HSE predicts that a Vac$_{Ba}$[0] center (14-fold site) in Ba5 Bi1 Ge2 (I4/mcm) (32-site supercell) has a density of states within about 0.4 eV of the Fermi energy of 0.338 states/eV per atom.
GGA-PBEsol gives Mo2 Si6 Ti1 (C222) a density of states within about 0.4 eV of the Fermi energy of 0.363 states/eV per atom.
HSE03 gives Ca1 Pt1 Sn1 (P31m) a density of states within about 0.4 eV of the Fermi energy of 0.388 states/eV per atom.
r²SCAN predicts that a Vac$_{Ti}$[0] center (4-fold site) in N3 Ti4 (Cmmm) (28-site supercell) has a density of states within about 0.4 eV of the Fermi energy of 0.405 states/eV per atom.
optB88-vdW+SOC predicts that Ca2MgRh2 (C2/m) has a density of states within about 0.4 eV of the Fermi energy of 0.543 states/eV per atom.
LDA predicts that φ-AgIn2 (I4/mcm) has a density of states within about 0.4 eV of the Fermi energy of 0.388 states/eV per atom.
LDA predicts that Ga3 Pt4 Si1 Sr2 (C222) has a density of states within about 0.4 eV of the Fermi energy of 0.453 states/eV per atom.
HSE gives a neutral Zn-on-Au antisite (4-fold site) in Ba2Au3Zn4Sn (C222) (30-atom cell) a density of states within about 0.4 eV of the Fermi energy of 0.405 states/eV per atom.
r²SCAN gives B2 Fe2 Pt1 (P4/mbm) a density of states within about 0.4 eV of the Fermi energy of 0.578 states/eV per atom, a spin polarisation in the vicinity of the Fermi level of -47.20 %, a Voigt–Reuss–Hill shear modulus of 103.3 GPa, an E$_{VRH}$ of 268.0 GPa, a c$_{11}$ of 435.6 GPa and a c$_{12}$ of 166.9 GPa.
HSE predicts that Cu substituting for Pt in PtPdSn4 (P4/mmm) (1 in 4) has a density of states within about 0.4 eV of the Fermi energy of 0.307 states/eV per atom.
rev-vdW-DF2 predicts that a Cu$_{Pd}$ center in Mg5 Pd1 Zn2 (Fmmm) (1/4 substitution) (remark: doubtful) has a density of states within about 0.4 eV of the Fermi energy of 0.315 states/eV per atom.
WC gives Ag4 Cu1 (P4/mmm) a density of states within about 0.4 eV of the Fermi energy of 0.268 states/eV per atom.
r²SCAN predicts that a Ga$_{Hf}$[0] center (site 2 of 2) in As1 Ga1 Hf4 N2 (P-6m2) (32-site supercell) has a density of states within about 0.4 eV of the Fermi energy of 0.310 states/eV per atom.
HSE gives a Zr$_{Y}$ center (10-fold site) in Pd2 Y3 (R-3) (1/18 substitution) a density of states within about 0.4 eV of the Fermi energy of 0.808 states/eV per atom.
MS0 predicts that a Cs$_{Ba}$ center in Ba1 Pd1 Sr3 (Pm-3m) (1/8 substitution) has a density of states within about 0.4 eV of the Fermi energy of 0.823 states/eV per atom.
LDA predicts that Ag1 Cu2 I4 (I-4) has a density of states within about 0.4 eV of the Fermi energy of 0.751 states/eV per atom.
HSE predicts that Ir1 Sc4 Zn3 (P4/mmm) has a density of states within about 0.4 eV of the Fermi energy of 0.463 states/eV per atom.
GGA-PBEsol predicts that N substituting for C in TiV2C2 (Immm) (25% N) has a density of states within about 0.4 eV of the Fermi energy of 0.434 states/eV per atom.
r2SCAN+SOC predicts that a W$_{Ti}$ center (next to 8 Ti) in Au1 Nb2 Ti5 (I4/mmm) (1/20 substitution) has a density of states within about 0.4 eV of the Fermi energy of 1.319 states/eV per atom.
r2SCAN+SOC gives a neutral Hf vacancy (site 3 of 3) in Hf6C5 (R-3m) (33-atom cell) a density of states within about 0.4 eV of the Fermi energy of 0.319 states/eV per atom.
GGA-PBEsol gives a neutral Au interstitial in Au12AgZn3 (P4/mmm) (32-atom cell) (remark: doubtful) a density of states within about 0.4 eV of the Fermi energy of 0.275 states/eV per atom.
HSE predicts that Ca3PdIn3Ge2 (P31m) (remark: doubtful: the k-mesh, or the interpolation on it, may be too coarse) has a density of states within about 0.4 eV of the Fermi energy of 0.257 states/eV per atom.
HSE predicts that a Vac$_{Ti}$[0] center (site 3 of 3) in Rb1 Se8 Ti5 (C2/m) (28-site supercell) has a density of states within about 0.4 eV of the Fermi energy of 0.339 states/eV per atom.
r2SCAN+SOC predicts that a Pb$_{Ag}$ center (next to 8 Ag, 3 Mg and 1 Y) in Ag6 Mg1 Y1 (C2/m) (x_Pb = 16.7%) has a density of states within about 0.4 eV of the Fermi energy of 0.335 states/eV per atom.
r2SCAN+D4 gives a Ba$_{In}$[0] center (4-fold site) in Au1 Ba1 In3 (I4mm) (25-site supercell) a density of states within about 0.4 eV of the Fermi energy of 0.383 states/eV per atom.
HSE gives an Y$_{Dy}$ center in Cu4 Dy1 In1 (F-43m) (1/4 substitution) (remark: doubtful: the cells may be in different spin or electronic states, so their differences needn't come from the stated change) a density of states within about 0.4 eV of the Fermi energy of 0.505 states/eV per atom, a spin polarisation in the vicinity of the Fermi level of -59.53 %, a net spin magnetisation per cell of 14.68 μB and a largest atomic spin magnetic moment of 4.686 μB.
LDA predicts that a La$_{Ca}$ center in Ca2 In1 Ni4 Sb3 (C222) (1/6 substitution) has a density of states within about 0.4 eV of the Fermi energy of 0.571 states/eV per atom.
vdW-DF-C09 predicts that a Vac$_{Ir}$[0] center in In1 Ir1 Rh1 Zr1 (I-4m2) (32-site supercell) has a density of states within about 0.4 eV of the Fermi energy of 0.374 states/eV per atom.
r²SCAN gives La3 Ru2 (R-3c) a density of states within about 0.4 eV of the Fermi energy of 0.600 states/eV per atom.
MS1 predicts that Cs6Sn2Bi3Sb3 (P1) has a density of states within about 0.4 eV of the Fermi energy of 0.162 states/eV per atom.
MS-PBEl predicts that V2Mn3Ru3 (R3m) (remark: doubtful) has a density of states within about 0.4 eV of the Fermi energy of 0.990 states/eV per atom, a spin polarisation in the vicinity of the Fermi level of 13.80 % and a largest atomic spin magnetic moment of 3.562 μB.
AM05 gives C6 Hf4 Nb1 Ti1 (P3m1) a density of states within about 0.4 eV of the Fermi energy of 0.212 states/eV per atom.